When stannite Cu2ZnSiTe4 (I-42m) is calculated with PBEsol with ACBN0's U's, the theoretical Eg (ACBN0) is 0.59 eV. Experimentally, Cu2ZnSiTe4 (I-42m) has a band gap of 1.47 eV (stannite, 300 K, direct).